DFT results

r2SCAN+rVV10 run on TiTaMo (space group C2/m) finished: net spin moment = 0.00 Bohr magnetons per atom
r2SCAN+rVV10 run on CsCd4P3 (space group P4/mmm) finished: ΔH_f = -0.29 eV atom⁻¹
r2SCAN+rVV10 run on Zr6ZnBi2 (space group P-62m) finished: B_0 = 111 GPa
r²SCAN run on SrAl9ZrO15(BO3) (space group P6_3) finished: phonon thermal conductivity κ_ph in the direction where it is highest, from the Boltzmann equation with r2SCAN at 300 K = 9.34 W/(m K)
r²SCAN run on CaRhP (space group P213) finished: B_0 = 101 GPa
HSE06 run on Zn2PtO4 (space group Imma) finished: theoretical smallest direct gap = 2.76 eV, theoretical E_g^SOC = 2.45 eV
r²SCAN run on Zn2Ge2As3P (space group C2) finished: net spin moment = 0.00 Bohr magnetons per atom
the Bethe-Salpeter equation (on r2SCAN's bands) run on LiAsF6 (space group R-3), gap: HSE06 finished: Bethe-Salpeter binding energy E_b of the first singlet exciton = 3.525 eV, energy separation from S_1 to the first bright excitonic state = 652 meV, offset above S_1 of the lowest singlet exciton that is not optically dark = 652 meV, total oscillator strength of the lowest bright exciton = 0.11 per nm³, oscillator strength of the first bright exciton along its strongest polarization direction = 0.2 per nm³, exciton singlet–triplet splitting = 443.0 meV
r2SCAN+rVV10 run on ilmenite-type TlSbO3 (space group R-3) finished: shear modulus of elasticity = 26 GPa, tensile modulus = 65 GPa
r²SCAN run on Sc5Se6 (space group C2/m), (010) surface plane finished: specific surface energy = 0.45 J m-2
Boltzmann equation in r2SCAN+U run on double perovskite La2NiTiO6 finished: relative contribution of phonon coherences to the lattice thermal conductivity at 300 K (BTE, r2SCAN+U) = 11.00 %, mean relative phonon linewidth at 300 K (r2SCAN+U) = 2.9 %
r²SCAN run on Sb2Se2S (space group R-3m) finished: B_0 = 25 GPa
r²SCAN run on C5N4 (space group I-43m), (110) surface finished: specific surface energy = 0.07 J m-2
phonons at Γ and the response to a field (r2SCAN) run on Ba3Rh(CN)3 (space group P6_3/m) finished: AMSET input static dielectric constant ε_0 = 13.7, effective energy of the polar optical phonons = 29 meV
Meep, on r2SCAN+rVV10 run on La3CuN3 (space group P4/mmm) finished: extinction ratio of the wire grid at 193 nm = 31.1 dB, TM transmittance of the wire-grid polarizer at 193 nm = 28 %
r2SCAN+D4 with independent particles and HSE06's gap run on Sb3AsTe6 (space group R3m) finished: variation of the optical absorption onset with polarisation = 0.02 eV, photovoltaic efficiency limit for an absorber thickness of 500 nm = 12.2 %, ε_∞ (IPA) = 41.08, abs. coeff. (589 nm) = 123.07 per μm
r²SCAN run on Ba5Mg4Ag4 (space group I4/m), (130) surface plane finished: work function = 2.36 eV
r²SCAN run on La2Zr3Si4 (space group P2_1/c) finished: shear modulus of elasticity = 64 GPa, tensile modulus = 158 GPa
HSE06 run on Li2Co3NbO8 (space group P63mc) finished: highest Γ-point phonon frequency without LO–TO splitting (HSE06) = 867 cm^-1, band strength A of the most intense infrared absorption with the HSE06 hybrid functional = 2580 km/mol per formula unit, volume-normalized sum of all IR mode intensities calculated with HSE06 = 87.58 km/mol per Å³, relative contribution of the most intense peak to the total infrared intensity at the HSE06 level = 23 %, frequency ω of the mode with the highest IR intensity at the HSE06 level = 588 cm^-1
derived from AMSET without the carriers' screening of phonons (r2SCAN's bands fitted to HSE06's, with spin-orbit coupling), and from the phonons' Boltzmann equation (r2SCAN+rVV10) run on Ba3In2P4 (space group C2/c) finished: n-type zT_max at 600 K with κ_lat extrapolated from 300 K = 0.488
PBEsol run on Ti3NbIn2C2 (space group P3m1), (10-10) surface finished: specific surface energy = 2.05 J m-2
r²SCAN run on LuCu4Be (space group R3m) finished: net spin moment = 0.00 Bohr magnetons per atom
r²SCAN run on MgAg3Sn (space group Cmcm) finished: signed spin polarisation of the current (majority +, minority −) = 0.00 %, smallest unscreened plasma frequency for any polarisation direction = 5.67 eV, largest principal plasma frequency = 6.30 eV, ρλ = 14.2 10⁻¹⁶ Ω m², (ρλ)_min (best transport axis) = 13.2 10⁻¹⁶ Ω m², worst-axis ρλ product = 15.9 10⁻¹⁶ Ω m²
Boltzmann equation in r2SCAN run on BeAl2SiN4 (space group I-42m) finished: coherence fraction κ_C/(κ_P + κ_C) at 300 K from r2SCAN BTE calculations = 0.29 %, κ_ph anisotropy ratio (max/min, 300 K, r2SCAN-BTE) = 1.16, smallest principal value of the lattice thermal conductivity tensor at 300 K calculated with the r²SCAN functional = 102 W/(m K), mean relative phonon linewidth at 300 K (BTE, r2SCAN) = 0.25 %, r2SCAN BTE lattice thermal conductivity at 300 K, averaged over x, y and z = 107.46 W/(m K)
r²SCAN run on TlNbS2 (space group P-6m2) finished: ΔH_f = -1.05 eV atom⁻¹
Boltzmann equation in the hybrid HSE06 run on Y3AgN (space group Imma) finished: relative coherence contribution to the lattice thermal conductivity at 300 K (HSE06) = 5.95 %, average frequency-normalised phonon broadening at 300 K at the HSE06 level = 1.9 %
r2SCAN+DMFT at 600 K with a fixed double counting run on MnCuGa (space group P6_3/mmc) finished: relative change in resistivity for a tenfold reduction in the assumed scattering rate = 0.00 %, S²σ (paramagnetic, DMFT, T = 600 K) = 0.5 μW/(cm K²), κ_el (DMFT, PM phase, T = 600 K) = 8.1 W/(m K)
r²SCAN run on RbErZnSe3 (space group Cmcm) finished: mean atomic volume = 28.4 Å3/atom
AMSET without the carriers' screening of phonons (r2SCAN's bands fitted to HSE06's, with spin-orbit coupling) run on Na2ZnSiO4 (space group Pc) finished: ratio of POP to total scattering rate for holes in the pristine crystal at T = 600 K = 85 %, p-type power factor anisotropy at 600 K (AMSET, best-axis peak over worst-axis value at the same doping) = 1.6, maximum p-type power factor along the best axis at 600 K from AMSET = 1.4 μW/(cm K²), AMSET electrical conductivity at 600 K for a hole concentration of 10¹⁹ cm⁻³ = 0.00 S/cm, hole mobility at p = 10¹⁹ cm⁻³ and 600 K (AMSET) = 0.0 cm²/(V s)
linear response in r2SCAN run on ScCu2 (space group I4/mmm) finished: electron-phonon coupling strength = 0.23
G0W0 from r2SCAN run on Hf2PtN (space group Cmcm) finished: excited-electron lifetime at 2 eV from one-shot GW = 7.2 fs, G₀W₀ IMFP for 2 eV electrons = 2.5 nm, G₀W₀ IMFP for 5 eV electrons = 0.8 nm, hot-hole lifetime at 2 eV (G0W0) = 6.5 fs, hot-hole inelastic mean free path λ_h at 2 eV from one-shot GW = 2.27 nm
r²SCAN run on NiAs-type BeTe (space group P63/mmc) finished: mean atomic volume = 19.4 Å3/atom